Task: estimate the r²SCAN+rVV10 result for EtOH adsorbed on bare W(110) (coverage 0.88 per nm², intact).
Answer: shortest interfacial O-W bond, adsorbate O to substrate W 2.20 angstrom and largest Δd(C-O) on adsorption 0.032 angstrom